First-principles data

1. wurtzite GaN, (Ge_Ga–Fe_Ga) defect complex, charge +1, spin 5/2, about Cs symmetry, nucleus: Ga with 4 N at 1.95 Å, 3.19 Å from the atom with the most spin: PBEsol on HSE06 geometries C_Q(⁶⁹Ga) 3.17 MHz, net spin within the atom's Voronoi cell 0.015 electrons
2. beta-Ga2O3, (Li_Ga–Hf_Ga) defect complex, charge 0, spin 1/2, on the Ga site with 6 O at a mean 2.00 Å and the Ga site with 6 O at a mean 2.00 Å, about C1 symmetry, nucleus: Ga with 6 O at 1.93 to 2.06 Å, 2.06 Å from the atom with the most spin: PBEsol on HSE06 geometries C_Q(⁶⁹Ga) 13.8 MHz, net spin within the atom's Voronoi cell -0.005 electrons